Calculated properties

the gas-phase dissociative ionization e⁻ + TaFCl → TaF⁺ + Cl + 2 e⁻ by ωB97M-V//ωB97X-D3(BJ) (remark: not checked against measurements; a ground state's spin is unsure) -> 0 K thermochemical threshold energy 12.56 eV
a 2-atom Ag cluster on bare AlN(10-10), lowest flat-lying form by r2SCAN+rVV10 -> shortest Ag-Ag internuclear distance in the cluster 2.63 Å, shortest bond length to surface N 2.30 Å, sum of the Bader charges of the cluster atoms -0.24 e, net Hirshfeld spin moment of the cluster 0.0 μB, energy to detach the cluster from the support with its shape held frozen (positive if bound) 2.80 eV
amorphous gallium-zinc oxide (1:5 Ga:Zn), Zn atom (bonded to 4 O; 3.93 Å from the defect) at an O vacancy holding one H (charge -1; as H on metal; the missing O was bonded to 2 Ga and 1 Zn; nearest metals Ga at 1.7 Å, Zn at 1.8 Å, Ga at 2.5 Å, Zn at 3.1 Å and Zn at 3.3 Å) by DFT-r2SCAN (remark: such values missed their lab check; a learned potential made the glass; metals trap two of the electrons, and in HSE06 such forms are almost never as stable as charge +1) -> ⁶⁷Zn C_Q 26.4 MHz, electric-field-gradient (EFG) asymmetry η 0.59
amorphous HfO2 on single-layer MoS2, O atom (bonded to 2 Hf at 1.99 to 2.02 Å with an angle of 153°; 1.7 Å from the defect's centre; 2.4 Å into the amorphous HfO2 from the interface) at an O vacancy (charge +2; 2.1 Å into the amorphous HfO2 from the interface) in a stack by HSE06 ΔSCF on HSE06+D3(BJ) geometries (remark: atoms' shifts narrowly missed their lab check; one small model of the interface; not converged with the cell's size) -> O 1s core-level shift relative to the same atom in the defect-free structure 0.28 eV
Re (P6_3/mmc, hexagonal), T2-type planar fault (I3) lying on (0001) by DFT-r2SCAN (remark: not checked against measurements) -> fault energy per unit area 30.7 mJ/m², unrelaxed fault energy 37.0 mJ/m²
Al-doped monoclinic Hf0.5Zr0.5O2 (P21/c) with Al on 6.25% of cation sites and charge-compensating vacancies on 1.56% of O sites, stress-free, Hf15Zr15Al2O63 SQS supercell, one configuration by DFT-HSE06 (remark: not checked against measurements) -> pseudocubic short-axis length 5.133 Å, intermediate-length cell edge in the pseudocubic setting 5.149 Å, pseudocubic long-axis length 5.309 Å
one Ca adatom on freestanding monolayer h-BN with a ring vacancy of six atoms whose 6 edge atoms each bear one H by r2SCAN+rVV10 (remark: not checked against measurements) -> barrier to cross the sheet from its landing position 1.43 eV
MoN (Pnma, orthorhombic), interstitial Co atom by DFT-r2SCAN (remark: not checked against measurements; the perfect host can distort, which makes this less sure) -> heat of solution of Co from bulk cobalt 4.30 eV
wurtzite AlN with Sc on 41.7% of the cation sites, (0001) film at -1% biaxial strain, one quasi-random Al28Sc20N48 cell, uniform polarization reversal through the layered hexagonal structure by DFT-r2SCAN -> Ps = ΔP/2 along the c axis 111.7 μC/cm²
gaseous Rh(CO)3(NO), name: tricarbonyl(nitrosyl)rhodium by ωB97M-V//ωB97X-D3(BJ) -> contribution of nitrogen 2p atomic orbitals to the molecular orbital holding the excess electron in the relaxed anion 42 %, contribution of oxygen 2p atomic orbitals to the molecular orbital holding the excess electron in the relaxed anion 29 %, contribution of rhodium 4d atomic orbitals to the molecular orbital holding the excess electron in the relaxed anion 13 %, contribution of carbon 2p atomic orbitals to the molecular orbital holding the excess electron in the relaxed anion 9 %, RMS radius of the excess-electron orbital in the relaxed anion 1.9 Å
gaseous RuF6, name: ruthenium hexafluoride by ωB97M-V//ωB97X-D3(BJ) (remark: not checked against measurements; a ground state's spin is unsure; the ion may have a lower form) -> adiabatic IE 13.74 eV
Ru + Cd system (two neutral atoms in free space), positive sign corresponds to δ+ on Cd, lowest electronic state obtained by scalar-relativistic r2SCAN -> electric dipole moment at an internuclear distance of 2.4 Å 0.00 D, electric dipole moment at an internuclear distance of 2.6 Å 0.15 D